{"compound": "CrZrSe₃F", "space_group": "P3m1", "method": "r2SCAN+rVV10", "formation energy [eV/atom]": -1.62}
{"compound": "Ti₂InC₂", "space_group": "I4/mmm", "method": "r2SCAN meta-GGA", "density [g/cm³]": 6.15, "cohesive energy [eV/atom]": 5.88, "states at Fermi level [per eV per atom]": 0.293}
{"compound": "Cu₆ThO₈", "space_group": "Fm3̄m", "method": "r2SCAN meta-GGA", "magnetic moment [μB/atom]": 0.00}
{"compound": "K2NaAlH6", "space_group": "Fm-3m", "method": "r2SCAN meta-GGA", "density [g/cm³]": 1.71, "energy above competing phases [meV/atom]": -31, "cohesive energy [eV/atom]": 2.38}
{"compound": "Cs₂Au₃", "space_group": "Immm", "method": "r2SCAN meta-GGA", "formation energy [eV/atom]": -0.34}
{"compound": "SrLaCuMnO₆", "space_group": "R3", "method": "r2SCAN+U", "volume [Å³/atom]": 11.4}
{"compound": "BaMg2O3", "space_group": "Immm", "method": "the RPA on formation and cohesion (on r2SCAN's orbitals)", "cohesive energy by the RPA [eV per atom]": 4.92, "formation energy by the RPA [eV per atom]": -2.93}
{"compound": "GeTc₂O₆", "space_group": "P4₂/mnm", "system": "(001)-oriented surface", "method": "r2SCAN meta-GGA", "remark": "may be polar", "surface energy [J/m2]": 2.21}
{"compound": "Ni₂TiSiO₆", "space_group": "C2/c", "method": "r2SCAN+U", "magnetic moment [μB/atom]": 0.00}
{"compound": "InTaF₃", "space_group": "P2₁/c", "method": "r2SCAN meta-GGA", "magnetic moment [μB/atom]": 0.00}
{"compound": "BaHfAl", "space_group": "Pmmn", "method": "r2SCAN meta-GGA", "remark": "the magnetic order is undecided", "largest atomic moment [μB]": 0.10, "magnetisation [T]": 0.01, "size of the spin polarisation at Fermi level [%]": 0.00}
{"compound": "ZrOTe", "space_group": "P4/nmm", "method": "r2SCAN+rVV10", "magnetic moment [μB/atom]": 0.00}